| Formula | Case | Theory | Remark | Shortest adsorbate-to-substrate N–Ir bond distance [Å] | r_max(N–H), adsorbate-internal bonds [Å] |
|---|---|---|---|---|---|
| CN-precovered Ir(111) (6.8 CN per nm²) with adsorbed NH3 | surface cell area 1.03 nm² | rev-vdW-DF2 | the search may have missed a lower arrangement of the layer | 2.12 | 1.04 |